DFT results

| Compound | System | Method | Remark | Result |
|---|---|---|---|---|
| Si46N32C26H28 model of a-SiCN:H at 21 at% H | one HF molecule | r2SCAN+rVV10 | not checked against measurements; the glass is a bond-switching model; for the intact gas, which may also react with the glass | solution energy at the most stable site (relative to the free gas, negative if bound, median of 5 cells) -0.78 eV; zero-point-corrected solution energy at the lowest-energy site (gas-phase reference, negative when bound, median over 5 cells) -0.72 eV |
| vitreous HfSiO4 | one triplet O2 molecule | r2SCAN on r2SCAN+rVV10 geometries | not checked against measurements; a learned potential made the glass; the search can miss sites where the gas takes an electron or reacts | solution energy at the most stable site (relative to the free gas, negative if bound, median of 5 cells) -0.09 eV |
| Si36N22C28H54 model of a-SiCN:H at 39 at% H | one He atom | rev-vdW-DF2 on r2SCAN+rVV10 geometries | not checked against measurements; the glass is a bond-switching model | solution energy at the most stable site (relative to the free gas, negative if bound, median of 5 cells) -0.05 eV |
| a-C:H network whose H atomic fraction is 36% (represented by C96H54) | one CH4 molecule | r2SCAN on r2SCAN+rVV10 geometries | not checked against measurements; the glass is a bond-switching model | solution energy at the most stable site (relative to the free gas, negative if bound, median of 5 cells) 0.00 eV |
| amorphous organosilicate dielectric (SiCOH) averaging 0.33 methyl groups per silicon atom (simulated as Si30C10O55H30) | one triplet O2 molecule | r2SCAN on r2SCAN+rVV10 geometries | not checked against measurements; the glass is a bond-switching model; the search can miss sites where the gas takes an electron or reacts | solution energy at the most stable site (relative to the free gas, negative if bound, median of 5 cells) -0.08 eV |
| non-crystalline silicon oxycarbide containing 9 atom % C but no H (simulation cell Si42C10O64) | one H2 molecule | r2SCAN on r2SCAN+rVV10 geometries | not checked against measurements; the glass is a bond-switching model | solution energy at the most stable site (relative to the free gas, negative if bound, median of 5 cells) -0.04 eV |
| F-doped silicon oxide (SiOF) with 7 at.% F (amorphous Si36F8O68 model) | one Xe atom | r2SCAN+rVV10 | not checked against measurements; the glass is a bond-switching model | solution energy at the most stable site (relative to the free gas, negative if bound, median of 5 cells) -0.30 eV; zero-point-corrected solution energy at the lowest-energy site (gas-phase reference, negative when bound, median over 5 cells) -0.29 eV |
| porous organosilicate glass (SiCOH) with two methyl groups to three Si (modelled as Si27C18O45H54) | one He atom | r2SCAN on r2SCAN+rVV10 geometries | not checked against measurements; the glass is a bond-switching model | solution energy at the most stable site (relative to the free gas, negative if bound, median of 5 cells) 0.00 eV |
| vitreous Zr2Al2O7 | one He atom | rev-vdW-DF2 on r2SCAN+rVV10 geometries | not checked against measurements; a learned potential made the glass | solution energy at the most stable site (relative to the free gas, negative if bound, median of 5 cells) 0.25 eV |
| hydrogenated amorphous silicon-carbon alloy (a-SiC:H) with 42 at.% H (model composition Si40C44H60) | one CH4 molecule | r2SCAN on r2SCAN+rVV10 geometries | not checked against measurements; the glass is a bond-switching model | solution energy at the most stable site (relative to the free gas, negative if bound, median of 5 cells) 0.38 eV |
| non-crystalline SiO2 of normal mass density from a bond-switching simulation | one NH3 molecule | PBE0-D3(BJ) on r2SCAN+rVV10 geometries | not checked against measurements; the glass is a bond-switching model | solution energy at the most stable site (relative to the free gas, negative if bound, median of 5 cells) -0.80 eV |
| vitreous Al2O3 | one H2O molecule | r2SCAN on r2SCAN+rVV10 geometries | not checked against measurements; a learned potential made the glass; for the intact gas, which may also react with the glass | solution energy at the most stable site (relative to the free gas, negative if bound, median of 5 cells) -0.63 eV |